Calculated properties

* CuMg₂F₆ (space group Cmce, orthorhombic): r²SCAN shifted to the HSE06 gap index of refraction for a-polarized light (589 nm) 1.46, refractive index along the b axis at 589 nm 1.43, refractive index nc at 589 nm 1.44
* TlSrSeCl (space group R3m): r²SCAN+rVV10 shifted to the HSE06 gap real part of the refractive index at 589 nm with the electric field perpendicular to c 2.33, refractive index nc at 589 nm 2.31
* NpNBr (space group R-3m): r²SCAN+rVV10 shifted to the HSE06 gap real part of the refractive index at 589 nm with the electric field perpendicular to c 3.11, refractive index nc at 589 nm 2.75
* C₂₆H₁₈N₆O₁₂ (space group P1̄, triclinic): r²SCAN+rVV10 shifted to the HSE06 gap n (λ = 589 nm, E at 48° to a) 1.50, principal index of refraction at λ = 589 nm with vibration direction 11° from c 2.06, n (λ = 589 nm, E at 43° to a) 2.29
* MgZrPt₂Sb₂ (space group I4̄2d, tetragonal): r²SCAN shifted to the HSE06 gap real part of the refractive index at 589 nm with the electric field perpendicular to c 4.89, refractive index nc at 589 nm 4.87
* BaVO₂(SeO₃)F (space group Pbca, orthorhombic): r²SCAN shifted to the HSE06 gap index of refraction for a-polarized light (589 nm) 1.90, refractive index along the b axis at 589 nm 2.05, refractive index nc at 589 nm 1.87
* AgMnCl₄ (space group C2/c, monoclinic): r²SCAN+U+rVV10 shifted to the HSE06 gap principal index of refraction at λ = 589 nm with vibration direction 10° from c 0.84, n (λ = 589 nm, E at 23° to a) 1.24, refractive index along the b axis at 589 nm 1.47
* Rb3MoO3F3 (space group R3): r²SCAN shifted to the HSE06 gap real part of the refractive index at 589 nm with the electric field perpendicular to c 1.73, refractive index nc at 589 nm 1.58 [experiment: Rb3MoO3F3 (phase not stated): refractive index = 1.583 (at 589 nm)]
* MgSc2MoO6 (space group P1): r²SCAN+U shifted to the HSE06 gap index of refraction at 58° to the b-axis for a wavelength of 589 nm 2.14, principal index of refraction at λ = 589 nm with vibration direction 34° from c 2.28, index of refraction at 33° to the b-axis for a wavelength of 589 nm 2.35
* Cs₂AgHgF₆ (space group I4/mmm, tetragonal): r²SCAN shifted to the HSE06 gap real part of the refractive index at 589 nm with the electric field perpendicular to c 2.18, refractive index nc at 589 nm 1.82
* ordered CaTe₀.₈S₀.₂ (space group Immm, orthorhombic): r²SCAN+rVV10 shifted to the HSE06 gap index of refraction for a-polarized light (589 nm) 2.56, refractive index along the b axis at 589 nm 2.55, refractive index nc at 589 nm 2.56
* Cu₂ZnSiTe₂Se₂ (space group C2, monoclinic): r²SCAN shifted to the HSE06 gap principal index of refraction at λ = 589 nm with vibration direction 7° from c 3.33, refractive index along the b axis at 589 nm 3.36, principal refractive index at 589 nm (axis close to the bc-plane normal) 3.55